DFT results

HSE06 hybrid DFT gives DyWO$_4$Br (space group P$\bar{1}$) an ε$_∞$ of 3.48, an index of refraction of 1.87, a birefringence magnitude of 0.091, a R (below E$_g$) of 0.091 and an electronic dipole polarizability of 13.5 Å³ per formula unit.

HSE06 hybrid DFT predicts that Ba$_3$Yb$_2$O$_5$Cl$_2$ (space group I4/mmm) has an ε$_∞$ of 3.53, an index of refraction of 1.88, a birefringence magnitude of 0.013, a R (below E$_g$) of 0.093 and an electronic dipole polarizability of 25.8 Å³ per formula unit.

HSE06 hybrid DFT gives Mn$_3$O$_4$F$_2$ (space group P2$_1$/c) an ε$_∞$ of 5.92, an index of refraction of 2.43, a birefringence magnitude of 0.358, a R (below E$_g$) of 0.174 and an electronic dipole polarizability of 14.0 Å³ per formula unit.

HSE06 hybrid DFT predicts that Co$_4$SnS$_8$ (space group F$\bar{4}$3m) has an ε$_∞$ of 9.71, an index of refraction of 3.12, a birefringence magnitude of 0.000, a R (below E$_g$) of 0.264 and an electronic dipole polarizability of 41.0 Å³ per formula unit.

HSE06 hybrid DFT predicts that BaFe2(SeO3)4 (space group P2/c) has an ε$_∞$ of 3.62, an index of refraction of 1.90, a birefringence magnitude of 0.141, a R (below E$_g$) of 0.097 and an electronic dipole polarizability of 31.4 Å³ per formula unit.

HSE06 hybrid DFT predicts that HSO$_3$F (space group P2$_1$2$_1$2$_1$) has an ε$_∞$ of 2.10, an index of refraction of 1.45, a birefringence magnitude of 0.106, a R (below E$_g$) of 0.034 and an electronic dipole polarizability of 4.55 Å³ per formula unit.

HSE06 hybrid DFT predicts that Na$_2$P$_2$S$_6$ (space group P2$_1$/m) has an ε$_∞$ of 3.79, an index of refraction of 1.95, a birefringence magnitude of 0.262, a R (below E$_g$) of 0.103 and an electronic dipole polarizability of 27.7 Å³ per formula unit.

HSE06 hybrid DFT predicts that ZnCrO(PO4) (space group C2/c) has an ε$_∞$ of 3.39, an index of refraction of 1.84, a birefringence magnitude of 0.145, a R (below E$_g$) of 0.088 and an electronic dipole polarizability of 9.53 Å³ per formula unit.

HSE06 hybrid DFT predicts that M'-type YbTaO$_4$ has an ε$_∞$ of 4.19, an index of refraction of 2.05, a birefringence magnitude of 0.083, a R (below E$_g$) of 0.118 and an electronic dipole polarizability of 8.78 Å³ per formula unit.

HSE06 hybrid DFT gives BiGa2AlO6 (space group C2/c) an ε$_∞$ of 3.65, an index of refraction of 1.91, a birefringence magnitude of 0.081, a R (below E$_g$) of 0.098 and an electronic dipole polarizability of 15.1 Å³ per formula unit.

In experiments on Mg2SiO4 (forsterite, Pnma), the size of the birefringence is 0.035 (at 589 nm). In experiments on Mg2SiO4 (olivine), the refractive index is 1.651 (at 589 nm, mean index). HSE06 hybrid DFT predicts that Mg2SiO4 (space group I-42d) has an ε$_∞$ of 2.61, an index of refraction of 1.62, a birefringence magnitude of 0.011, a R (below E$_g$) of 0.055 and an electronic dipole polarizability of 6.46 Å³ per formula unit.

r2SCAN meta-GGA gives Cs$_2$SrV$_4$O$_{12}$ (space group P4/mmm) an ε$_∞$ of 3.10, an ε$_0$ − ε$_∞$ of 4.43, an index of refraction of 1.76, a birefringence magnitude of 0.032, a R (below E$_g$) of 0.076 and an electronic dipole polarizability of 34.6 Å³ per formula unit.